With rev-vdW-DF2, we obtain for titanium tungsten nitride (TiWN<sub>2</sub>) in P-6m2, #187 (remark: doubtful: the average over energy may be far from the value at the Fermi level itself, and can even change the other way) a D(E) averaged from about 0.2 eV below to about 0.2 eV above E<sub>F</sub> of 0.460 states/eV per atom.